HfSi2GeO8 (P-1); PBE0; calculated Eg 5.5 eV
β-quartz SiO2; PBE+D2; energy relative to the Ima2 phase -17.06 meV/atom
PdPt2Co3O6 (C2/m), at 16 GPa; r²SCAN+rVV10; V/N 10 Å³/atom
TaWCo3Cu (R3m), +1% biaxial strain in the (0001) plane; DFT (LDA); unit-cell edge length a 4.734 Å; lattice parameter c 11.15 Å; mass per unit volume 13.94 g cm⁻³; mean nearest-neighbour (NN) spacing 2.428 Å; minimum first-shell coordination distance d_min of Cu 2.302 Å; distance from copper to the furthest atom in its first coordination sphere 2.310 Å
MgZnAsI (P3m1); revPBE+D3(BJ) (remark: doubtful: it includes the strain energy of another functional's geometry); heat of formation -0.5 eV atom⁻¹
HgBa2CuO4 (P4/mmm); MACE-MPA-0 (machine-learned potential) (remark: without LO-TO splitting); highest phonon wavenumber at q = 0 (without LO–TO splitting) 586 cm^-1
InGaAlAs3 (P3m1); GFN1-xTB (tight binding) (remark: without LO-TO splitting); highest phonon wavenumber at q = 0 (without LO–TO splitting) 326 cm^-1
EuBi3 (P4/mmm), +1.5% biaxial strain in the (001) plane, other dimensions held; PET-OMat-S (machine-learned potential); E(ε) − E(0) 4.233 meV/atom; ⟨σ∥⟩ (tension positive) 1.346 GPa